According to r²SCAN+rVV10, averaged at 300 K, CrBa$_2$Se$_2$Br$_2$ (I4/mmm) has a mean hole mass of 1.92 mₑ.